Calculated properties

At the HISS level, the Si_2Ge≡Si• center near the nitrided SiO2/Si0.75Ge0.25(110) interface (Si0.75Ge0.25 strained to match Si) (0.6 Å into the Si0.75Ge0.25 from interface 1, total charge 0, reaction: Si• + H2 → Si-H + H) (remark: one path at one site in one model; an end point may not be fully relaxed; the same calculation in HSE06 missed its lab check) shows a reaction energy from isolated reactants to isolated products of 1.04 eV. At the LC-ωPBE level, an N dangling bond (backed by two Ga and one Al) near the interface of Si3N4 on the polar faces of Al0.25Ga0.75N (0.8 Å into the Al0.25Ga0.75N from interface 2, the N face, (000-1), of Al0.25Ga0.75N against Si3N4, total charge 0, reaction: N• + H2 → N-H + H) (remark: one path at one site in one model; not checked against measurements) shows a reaction energy from isolated reactants to isolated products of -0.43 eV.